Relaxed structures from a DFT study of these cases:
- tricarbonyl(trimethylenemethane)ruthenium adsorbed on a full inhibitor layer of aniline (bound by aniline → C6H6N* + ½ H2; 3.4 per nm²) on bare WC(0001), ending in W
- the reaction [C6H6N]* + Ru(tmm)(CO)3 → [C6H6N]Ru(tmm)(CO)2* + CO (Ru(tmm)(CO)3 = tricarbonyl(trimethylenemethane)ruthenium) at a full inhibitor layer of aniline (bound by aniline → C6H6N* + ½ H2; 3.4 per nm²) on bare WC(0001), ending in W
- the reaction Ru(tmm)(CO)3 → C7H5O3Ru* + H* (by C-H scission; Ru(tmm)(CO)3 = tricarbonyl(trimethylenemethane)ruthenium) at a full inhibitor layer of aniline (bound by aniline → C6H6N* + ½ H2; 3.4 per nm²) on bare WC(0001), ending in W
- the reaction Ru(tmm)(CO)3 → Ru(tmm)(CO)2* + CO* (Ru(tmm)(CO)3 = tricarbonyl(trimethylenemethane)ruthenium) at a full inhibitor layer of aniline (bound by aniline → C6H6N* + ½ H2; 3.4 per nm²) on bare WC(0001), ending in W
- tricarbonyl(trimethylenemethane)ruthenium adsorbed on a full inhibitor layer of aniline (bound by aniline → C6H6N* + ½ H2; 3.4 per nm²), less one molecule per cell, on bare WC(0001), ending in W
- the reaction Ru(tmm)(CO)3 → C7H5O3Ru* + H* (by C-H scission; Ru(tmm)(CO)3 = tricarbonyl(trimethylenemethane)ruthenium) at a full inhibitor layer of aniline (bound by aniline → C6H6N* + ½ H2; 3.4 per nm²), less one molecule per cell, on bare WC(0001), ending in W
- the reaction Ru(tmm)(CO)3 → Ru(tmm)(CO)2* + CO* (Ru(tmm)(CO)3 = tricarbonyl(trimethylenemethane)ruthenium) at a full inhibitor layer of aniline (bound by aniline → C6H6N* + ½ H2; 3.4 per nm²), less one molecule per cell, on bare WC(0001), ending in W
- the reaction [C6H6N]* + Ru(tmm)(CO)3 → [C6H6N]Ru(tmm)(CO)2* + CO (Ru(tmm)(CO)3 = tricarbonyl(trimethylenemethane)ruthenium) at a full inhibitor layer of aniline (bound by aniline → C6H6N* + ½ H2; 3.4 per nm²), less one molecule per cell, on bare WC(0001), ending in W

They can include metastable forms and reference structures, such as a clean host or a free molecule. Learned potentials proposed many of the starting structures, and made any amorphous part.

A slab (C54H18N2O2RuW48), relaxed in r2SCAN+rVV10 with the first 36 atoms held:
125
Lattice="10.0706 0 0 -5.0353 8.7213 0 0 0 30" pbc="T T F"
W 0 0 6
W 5.035 0 6
W 2.518 1.454 6
W 7.553 1.454 6
W 0 2.907 6
W 5.035 2.907 6
W -2.518 4.361 6
W 2.518 4.361 6
W 0 5.814 6
W 5.035 5.814 6
W -2.518 7.268 6
W 2.518 7.268 6
C 1.679 0 7.416
C 6.714 0 7.416
C -0.839 1.454 7.416
C 4.196 1.454 7.416
C 1.679 2.907 7.416
C 6.714 2.907 7.416
C -0.839 4.361 7.416
C 4.196 4.361 7.416
C -3.357 5.814 7.416
C 1.679 5.814 7.416
C -0.839 7.268 7.416
C 4.196 7.268 7.416
W 0 0 8.833
W 5.035 0 8.833
W 2.518 1.454 8.833
W 7.553 1.454 8.833
W 0 2.907 8.833
W 5.035 2.907 8.833
W -2.518 4.361 8.833
W 2.518 4.361 8.833
W 0 5.814 8.833
W 5.035 5.814 8.833
W -2.518 7.268 8.833
W 2.518 7.268 8.833
C 9.231 1.448 10.246
C 1.684 2.91 10.25
C -0.839 7.268 10.247
C 1.676 0 10.251
C 4.198 1.456 10.253
C 6.711 2.913 10.254
C -0.843 4.366 10.251
C 4.199 4.362 10.256
C 1.684 5.819 10.259
C 6.711 5.813 10.255
C 4.192 7.266 10.259
C 1.679 8.714 10.257
W -0.004 2.903 11.646
W 10.063 0 11.67
W 2.524 1.449 11.661
W 7.551 1.453 11.658
W 5.036 2.913 11.673
W 2.526 4.367 11.666
W 7.547 4.369 11.677
W 0.002 5.82 11.664
W 5.033 5.812 11.676
W -2.516 7.265 11.664
W 2.518 7.264 11.695
W -0.002 8.719 11.663
C 9.223 1.45 13.096
C 4.2 1.454 13.117
C 1.692 2.902 13.062
C 6.716 2.928 13.1
C 4.205 4.347 13.117
C -0.864 4.366 13.077
C -3.348 5.81 13.113
C 1.68 5.824 13.147
C -0.839 7.266 13.091
C 4.188 7.268 13.137
C -3.37 8.709 13.093
C 1.664 8.7 13.099
W 2.506 1.428 14.437
W 7.489 1.449 14.427
W 0.044 2.942 14.414
W -2.541 7.281 14.435
W 4.989 0.001 14.492
W 5.059 2.921 14.532
W 2.534 4.323 14.489
W -0.017 5.807 14.487
W 5.065 5.821 14.456
W 5.04 8.701 14.455
W -2.475 4.381 14.554
W 2.547 7.283 14.64
C 6.694 0.156 15.968
C -0.684 4.29 16.023
C 1.482 2.932 16.204
C 6.754 2.596 16.334
C -0.019 2.961 16.448
C 7.522 1.316 16.467
H 1.927 1.954 16.522
C 2.259 4.115 16.638
C 1.52 5.326 16.622
C 0.072 5.465 16.589
C 5.37 0.092 16.669
H 7.289 3.478 16.727
C 5.322 2.583 16.768
N 2.328 6.489 16.839
C 4.819 1.303 17.118
H 3.234 6.239 17.223
H 0.014 7.917 17.186
H 8.23 1.163 17.273
H -0.411 2.443 17.315
H 3.132 4.032 17.275
H -0.406 6.131 17.3
H 5.014 3.41 17.404
H 1.891 7.17 17.452
H 3.177 0.412 17.906
N 3.771 1.223 18.065
H 3.2 2.061 18.084
O 1.238 7.297 19.742
O 7.022 2.929 19.781
C 6.106 2.235 19.873
C 0.594 8.25 19.873
Ru 4.63 1.091 20.131
H 1.871 0.341 20.394
H 2.31 2.78 20.375
C 2.755 0.213 21.012
C 3.189 2.596 20.988
H 3.653 3.475 21.419
H -2.154 7.957 21.46
C 3.287 1.354 21.684
C 4.565 1.128 22.309
H 4.747 0.168 22.777
H 5.076 1.97 22.757
